Calculated properties

Ta<sub>4</sub>Ru(110) slab in I4/m, tetragonal, d<sub>slab</sub> = 10.2 Å / rev-vdW-DF2 / density of states within about 0.2 eV of the Fermi level 1.094 states/eV per atom
KSr<sub>2</sub>InBr<sub>6</sub> in R3, rhombohedral, Te-for-Br substitution (Te<sub>Br</sub>) (site 1 of 2), 1/18 substitution / r2SCAN / computed widest gap near the Fermi level 2.386 eV / computed gap between filled and empty levels 0.878 eV
Pd<sub>2</sub>Te(001) slab in I4/mmm, tetragonal, d<sub>slab</sub> = 4.1 Å / r2SCAN / work function 4.2 eV
Ag<sub>4</sub>CuAuN<sub>2</sub>Te<sub>8</sub> in P-4, tetragonal / r²SCAN+SOC / volume 26 Å³/atom
BaNb<sub>7</sub>O<sub>9</sub> in P4/mmm, tetragonal, Cd-for-Nb substitution (Cd<sub>Nb</sub>) (site 3 of 3), 14.3% Cd substitution / r2SCAN / lattice constant a 4.203 Å / lattice constant c 12.67 Å / mean distance from the doped site to its 4 nearest neighbours 2.224 Å / change in volume per atom 1.955 %
Mg6Pd2Cu in P-3m1, (11-20) surface, 6.9 Å film / HSE06 / computed band gap 0.0 eV
Zr2IrZn in P21/m, (001) surface, 12.2 Å film / r2SCAN / density of states within about 0.2 eV of the Fermi level 0.698 states/eV per atom
TaNi<sub>7</sub>As<sub>2</sub>(100) slab in I4/mmm, tetragonal, d<sub>slab</sub> = 3.7 Å / PBEsol / computed band gap 0.0 eV
V<sub>3</sub>Mo<sub>4</sub> in I4/mmm, tetragonal / PBEsol / energy of formation -0.1 eV/atom
Cd4ZnSeTe4 in R3m, (11-20) surface, 4.5 Å film / HSE06 / computed band gap 2.8 eV
MnCo<sub>2</sub>Si in P4/mmm, tetragonal, neutral Co-site vacancy (V<sub>Co</sub>), 32-atom cell, chemical potentials of the pure elements / r²SCAN+rVV10 / defect formation energy 1.9 eV
LaZrTaN3 in P21/m, P substituting for N (4-fold site), 1 in 12 / r²SCAN+SOC / density of states within about 0.4 eV of the Fermi level 0.302 states/eV per atom
Ag7AuGe2Sb in Cm / HSE06 / energy of formation 0.1 eV/atom
LaRuIn<sub>4</sub> in Pmma, orthorhombic / r2SCAN / volume 24 Å³/atom
Ba<sub>4</sub>Mg<sub>2</sub>RhCu in P-6m2, hexagonal, neutral Mg-site vacancy (V<sub>Mg</sub>) (next to 3 Rh), 32-atom supercell / r2SCAN / density of states within about 0.4 eV of the Fermi level 0.774 states/eV per atom
YCu2Ga2 in I4/mmm, Sc substituting for Y, 1 in 5 / r2SCAN / lattice constant a 4.107 Å / lattice constant c 9.893 Å / mean distance from the doped site to its 16 nearest neighbours 3.173 Å / change in volume per atom -1.224 %
BaLaNO(100) slab in Pca2<sub>1</sub>, orthorhombic, d<sub>slab</sub> = 3.7 Å / HSE06 / computed band gap 1.2 eV
Sr5Al5Sn in P-6m2, Hg substituting for Al (3-fold site), 1 in 20 / HSE06 / density of states within about 0.4 eV of the Fermi level 0.324 states/eV per atom
Pb<sub>8</sub>S<sub>7</sub>Se in Cmmm, orthorhombic, Sn-for-Pb substitution (Sn<sub>Pb</sub>) (site 4 of 4), 6.25% Sn substitution / HSE06 / lattice constant a 8.467 Å / lattice constant b 23.94 Å / lattice constant c 4.233 Å / mean distance from the doped site to its 6 nearest neighbours 2.952 Å / change in volume per atom -0.414 %
L21 TiCu<sub>2</sub>In, neutral In-site vacancy (V<sub>In</sub>), 32-atom cell, chemical potentials of the pure elements / MACE-MPA-0 (machine-learned potential) / defect formation energy 1.7 eV
CoPd<sub>3</sub>Ni<sub>4</sub>(100) slab in I4/mmm, tetragonal, d<sub>slab</sub> = 3.7 Å / r2SCAN / mean distance to the nearest neighbour 2.429 Å / distance between the film's outermost nuclei 2.692 Å / shortest distance between two atoms 2.344 Å
CoPd<sub>2</sub>(001) slab in Immm, orthorhombic, d<sub>slab</sub> = 16.2 Å / PBEsol+SOC / work function 4.7 eV
Ga<sub>2</sub>S<sub>2</sub>Te in C2/m, monoclinic / rev-vdW-DF2 / lattice constant a 6.354 Å / lattice constant b 3.674 Å / lattice constant c 9.521 Å / density 5.080 g/cm³ / mean distance to the nearest neighbour 2.505 Å / mean distance from Te to its 6 nearest neighbours 2.973 Å
TiVO<sub>3</sub> in R32, rhombohedral, neutral O-site vacancy (v<sub>O</sub>) (site 2 of 2), 40-atom supercell / LDA / net spin moment of the cell 0.000 μB / largest spin moment on one atom 2.216 μB
HfZrCS in P-6m2, hexagonal, F-for-C substitution (F<sub>C</sub>), 1/8 substitution / PBEsol / density of states within about 0.4 eV of the Fermi level 0.306 states/eV per atom
CsNa2H2F in Immm, neutral Na vacancy, 30-atom cell / PBEsol (remark: doubtful: the moment doesn't fit the electron count, so bands are partly filled on this k-mesh) / net spin moment of the cell 0.553 μB / largest spin moment on one atom 0.064 μB
RuAg<sub>2</sub>Zn<sub>5</sub> in C2/m, monoclinic, Mg-for-Zn substitution (Mg<sub>Zn</sub>) (next to 4 Ru and 8 Zn), 1/20 substitution / vdW-DF-cx (remark: doubtful: the average over energy may be far from the value at the Fermi level itself, and can even change the other way) / density of states within about 0.4 eV of the Fermi level 0.375 states/eV per atom
AlB2P2As in C2 / r²SCAN+SOC / hole mass (harmonic mean over directions) 0.265 m_e
SnGe in P-4m2, tetragonal, Sb-for-Ge substitution (Sb<sub>Ge</sub>) (next to 2 Ge and 2 Sn), 1/16 substitution / r²SCAN+rVV10+SOC (remark: doubtful: it includes the strain energy of another functional's geometry) / substitution energy 0.3 eV
UNi<sub>4</sub>Pt in R3m, rhombohedral / r²SCAN-L (remark: doubtful: it includes the strain energy of another functional's geometry) / energy of mixing from UPt5 and UNi5 in the F-43m structure 3.428 meV/atom
CuZn3Ga in Cmcm, (100) surface, 8.6 Å film / LDA / work function 4.8 eV
AlIn<sub>4</sub>GaP<sub>4</sub>As<sub>2</sub> in Cm, monoclinic / PBEsol / mean electron mass 0.05 m_e